Formula	Symmetry	System	Method	Remark	Result	experiment
BaPbScTaO6	R3m	-	DFT-r2SCAN	-	modulus of elasticity in shear 78.5 GPa; Young's modulus 199 GPa	-
MoO2	Pbcn	(001) surface	r2SCAN+U	-	surface energy σ 1.40 J m-2	-
Cd1 Mg2 Te5 Zn2	I-4m2, tetragonal	-	DD-r2SCANH with spin-orbit coupling	-	Eg^dir − Eg (DD-r2SCANH) 0.00 eV	-
half-Heusler TaIrSn(331) slab	-	-	r2SCAN+rVV10	may be polar	surface energy σ 2.64 J m-2	-
F6 Li2 Te1	P-31m, trigonal	-	DFT-HSE06	-	calculated bandgap energy 5.46 eV	-
La2S3	I-42d	-	DFT-r2SCAN	-	magnetic moment per atom 0.00 Bohr magnetons per atom	-
Ge11 O48 Sn12 Te1	Cmmm, orthorhombic	-	B3LYP	-	cell volume per atom 11.1 Å^3/atom	-
O7 S3 Si2 Y4	I4_1/amd, tetragonal	-	DFT-HSE06	-	calculated minimum direct band gap 3.53 eV	band gap 3.6 eV (approximate)
B1 Ni16 Si31	I-43m, cubic	-	DFT-r2SCAN	-	calculated bandgap energy 0.00 eV	-
Al1 B8 Li1(012) slab	Pmn2_1, orthorhombic	-	DFT-r2SCAN	-	surface energy σ 2.13 J m-2	-
Li1 Sb3 Ti5	P6_3/mcm, hexagonal	-	DFT-r2SCAN	-	magnetic moment per atom 0.07 Bohr magnetons per atom	-
Ni2 Sb1 Zr5	I4/mcm, tetragonal	-	DFT-r2SCAN	-	modulus of elasticity in shear 36 GPa; Young's modulus 98 GPa	-